Computed values

Compound & System & Method & Te–ligand Wiberg bond order (carboxyl O donor) & Wiberg bond order between Te and the oxo ligand & Lowest Te–OH WBI & Largest Wiberg index between tellurium and any coordinated OH⁻ \\
\hline
aqueous [TeO(C2O4)(OH)4]²⁻ & octahedral, singlet, ligand bound by 1 carboxyl O; ligand, in any protonation state: oxalate & ωB97M-V/SMD//B3LYP-D4 with no outer waters & 0.35 & 0.93 & 0.56 & 0.64 \\